Within DFT-r2SCAN, La3YCo4 (Imm2) is found to have a mean separation ⟨d⟩ between yttrium and its 6 closest neighbors of 2.948 angstrom.